Simulation summary

Within SCAN, wurtzite SiGe is found to have an energy relative to the P3m1 structure of 6.67 meV/atom. Within AM05, moissanite-6H (SiC) is found to have an energy relative to the P3m1 structure of -0.16 meV/atom. Within revTPSS, cubic perovskite LaScO3 [Pm-3m] (remark: doubtful: it includes the strain energy of another functional's geometry) is found to have an energy relative to the P3m1 structure of -24.69 meV/atom. Within SevenNet-0 (machine-learned potential), LiAlO2 [R3m] is found to have an energy relative to the P3m1 structure of -132.2 meV/atom. Within DFT (PBEsol), Zn2SSe [P-4m2] is found to have an energy relative to the P3m1 structure of -5.73 meV/atom. B2 TiCu [Pm-3m] (P4/mmm symmetry prior to optimization) was studied in EAM (force field), where its energy relative to the P3m1 structure equals -193.9 meV/atom. Within DFT (PBE), CoZnO2 [R-3m] (R-3m symmetry prior to optimization) (remark: doubtful: it includes the strain energy of another functional's geometry) is found to have an energy relative to the P3m1 structure of 119.9 meV/atom. Within revPBE, ScAlN2 [I4_1/amd] (remark: doubtful: it includes the strain energy of another functional's geometry) is found to have an energy relative to the P3m1 structure of 11.28 meV/atom. NaSbTe2 [R-3m] was studied in LAK, where its energy relative to the P3m1 structure equals -34.47 meV/atom. Within r²SCAN+D3(BJ), AgSn [P63/mmc] (remark: doubtful: it includes the strain energy of another functional's geometry) is found to have an energy relative to the P3m1 structure of -86.21 meV/atom. Within rSCAN, Cd2SeTe [P-4m2] (remark: doubtful: it includes the strain energy of another functional's geometry) is found to have an energy relative to the P3m1 structure of -6.12 meV/atom. Within GFN1-xTB (tight binding), SnSi2 [Fm-3m] is found to have an energy relative to the P3m1 structure of 655.0 meV/atom.